DFT results

formula  symmetry  case  theory  remark  electron affinity χ [eV]
Sn2SSe3  Pm  sheet, 1 layer  PBE0@PBE  doubtful  4.85
(001)-oriented cubic Na3SbS4 surface  -  14.2 Å film  HSE06@PBE  -  3.79
ordered W0.5Mo0.5Se2  Pmmn  freestanding sheet, 1 layer  HSE06@PBE  -  3.28
(010)-oriented ordered Hf0.5Zr0.5O2 surface  Pc  15.1 Å film  DFT-PBE  -  3.52